First-principles data

compound  symmetry  functional  calculated band gap [eV]
Ti<sub>3</sub>C<sub>2</sub>N  P-3m1  PBEsol  0.00